## KBaUBr6 (space group P-31c)
r2SCAN+U results
local magnetic moment on U: 2.79 μB

## Li3NiMn3O8 (space group P-1)
r2SCAN+U results
local magnetic moment on Ni: -1.66 μB

## Co2IrPd (space group P4/mmm)
r²SCAN results
local magnetic moment on Co: 2.22 μB
local magnetic moment on Ir: 0.83 μB
local magnetic moment on Pd: 0.37 μB

## Tl2Rh2USe6 (space group C2/m)
r2SCAN+rVV10 results
local magnetic moment on Rh: 0.08 μB
local magnetic moment on U: 1.80 μB

## PuMoF6 (space group C2/m)
r2SCAN+U results
local magnetic moment on Pu: 4.50 μB
local magnetic moment on Mo: 1.71 μB

## RbLaPuBr6 (space group P-31c)
r2SCAN+rVV10 results
local magnetic moment on La: 0.09 μB
local magnetic moment on Pu: 5.45 μB

## Li4Y3US8 (space group R-3m)
r²SCAN results
local magnetic moment on U: 2.46 μB

## Sr2Ni3IrSn4 (space group P-4m2)
r²SCAN results
local magnetic moment on Ir: 0.14 μB

## Fe3Ni3Rh2 (space group Pmmm)
r²SCAN results
local magnetic moment on Rh: 0.78 μB

## K3LiCd2F9 (space group P-3m1)
r²SCAN results
local magnetic moment on Cd: 0.12 μB

## Zn3FeCr8S16 (space group R3m)
r²SCAN results
local magnetic moment on Fe: -3.24 μB

## SrEuPBr (space group R3m)
r2SCAN+rVV10 results
local magnetic moment on Eu: 6.82 μB
local magnetic moment on P: -0.07 μB

## Cr3Mn (space group P4/mmm)
r²SCAN results
local magnetic moment on Mn: 3.60 μB

## K2Pu2VS6 (space group C2/m)
r2SCAN+rVV10 results
local magnetic moment on Pu: 4.30 μB
local magnetic moment on V: 1.99 μB

## ZnFeSnF6 (space group C2)
r2SCAN+U results
local magnetic moment on Fe: 3.43 μB

## CrFe3Ni6 (space group P2_1/m)
r²SCAN results
local magnetic moment on Cr: 2.42 μB

## Ba3Au (space group Cmcm)
r2SCAN+rVV10 results
local magnetic moment on Au: -0.03 μB

## K4CuPu3O12 (space group Im-3m)
r²SCAN results
local magnetic moment on Cu: 0.12 μB

## NiSnF6·6H2O (space group R-3)
r2SCAN+U+rVV10 results
local magnetic moment on Ni: 1.75 μB

## Y7RuI12 (space group R-3)
r2SCAN+rVV10 results
local magnetic moment on Ru: -0.10 μB

## Cs3SrPu2Cl9 (space group P-3m1)
r2SCAN+rVV10 results
local magnetic moment on Pu: 5.38 μB

## KPuO2(NO3)3 (space group C2/c)
r²SCAN results
local magnetic moment on Pu: 1.62 μB

## LiCrP2Se6 (space group C2)
r2SCAN+rVV10 results
local magnetic moment on Cr: 2.88 μB

## CuZnFe4O8 (space group R3m)
r2SCAN+U results
local magnetic moment on Cu: 0.66 μB
local magnetic moment on Zn: 0.03 μB